AlTa4C2 in Cmcm / Eliashberg theory (on r2SCAN's linear response, with PBEsol's spin-orbit correction) / r2SCAN λ⟨ω²⟩ with spin-orbit correction where applied 482 meV² / logarithmic average phonon frequency ω_log in r2SCAN, including any spin-orbit correction 19.1 meV
Hf6ON in R-3, temperature: 300, grain: 20 / Boltzmann equation in PBEsol (remark: without scattering by electrons; metallic, and in good metals electrons carry most of the heat; the lattice part leaves out scattering by electrons, so may be too high) / mean κL at room temperature (BTE, PBEsol) 13.13 W/m·K / lowest directional κL at room temperature from the PBEsol phonon Boltzmann transport equation 12.62 W/m·K / lattice thermal conductivity anisotropy κ_max/κ_min at room temperature (PBEsol, BTE) 1.12 / directionally averaged κL at room temperature for 20 nm grains from the PBEsol phonon BTE 4.30 W/m·K
ZnAg2GeTeS3 in Cm / r²SCAN / E_form -0.37 eV per atom
La6FeSn2 in P-62m / r²SCAN / incompressibility 45 GPa